Calculated properties

Within PBEsol+U, columbite Nb2NiO6 is found to have an ε(0) of 23.9. In experiments on it, the static permittivity is 22.6 (columbite, ceramic, microwave frequency).

Within r2SCAN+rVV10 and r2SCAN, AlSe (P-6m2) is found to have a max. thickness-shear k² of 0.3 %, a maximum effective transverse piezoelectric coefficient e31,f of 0.12 C/m² and a maximum energy harvesting figure of merit of 0.2 GPa.

Electrons in MgZrS3O12 (No. 161) was studied in r2SCAN + spin-orbit coupling (remark: The electrons are so heavy that they may hop rather than move in bands, which the calculation assumes), where its thermoelectric power (TEP) at 600 K with doping of 1e+18 per cubic centimetre equals -756 μV/K, its thermoelectric power (TEP) at 600 K with doping of 1e+19 per cubic centimetre equals -558 μV/K, its thermoelectric power (TEP) at 600 K with doping of 1e+20 per cubic centimetre equals -359 μV/K and its thermoelectric power (TEP) at 600 K with doping of 1e+21 per cubic centimetre equals -156 μV/K.

Within r²SCAN, TiPtSi (F-43m) (remark: without LO-TO splitting) is found to have a maximum zone-center phonon frequency (no LO-TO splitting) of 294 cm⁻¹.